Simulation summary

Within PBEsol, an arsenic-on-sulfur substitution (AsS) in orthorhombic CuBSSe (space group I2_12_12_1) (1 in 8) is found to have a cell spin magnetic moment of 0.926 Bohr magnetons and a largest on-site spin moment of 0.119 Bohr magnetons. Within r2SCAN+rVV10, neutral lanthanum on the iron site (LaFe) (7-fold site) in hexagonal LaFe3Ge2 (space group P6_3/mmc) (36-atom cell) (remark: doubtful) is found to have a cell spin magnetic moment of 39.02 Bohr magnetons.